Simulation summary

a C dangling bond (backed by three Si) with added H near the interface of SiO2 on the polar faces of 4H-SiC (model 2), 0.9 Å into the 4H-SiC from interface 2, the C face, (000-1), of 4H-SiC against SiO2 / hybrid DFT (HSE06) (remark: one site in one model; a lower structure may be missing; this method missed its lab check) / binding energy (positive if bound) relative to interstitial H 7.2 Å into the 4H-SiC (Fermi level at the VBM of 4H-SiC) 2.70 eV / binding energy (positive if bound) relative to interstitial H 7.2 Å into the 4H-SiC (Fermi level at mid-gap of 4H-SiC) 4.27 eV / binding energy (positive if bound) relative to interstitial H 7.2 Å into the 4H-SiC (Fermi level at the CBM of 4H-SiC) 1.89 eV